Crystal & Space group & Case & Method & Remark & ω$_{max}$(Γ) [cm-1] \\
\hline
Ca$_{4}$LaB$_{3}$O$_{10}$ & Cm & at 5 GPa & GGA-PBEsol & without LO-TO splitting & 1350 \\
Sr$_{2}$CuAl & R3m & - & HSE06 hybrid DFT & without LO-TO splitting & 244 \\
Ti$_{4}$AuAg & Cmmm & - & r2SCAN meta-GGA & without LO-TO splitting & 300 \\
V$_{2}$Co & I4/mcm & in the Ta$_{2}$Co lattice & PET-OMat-S (machine-learned potential) & without LO-TO splitting & 236 \\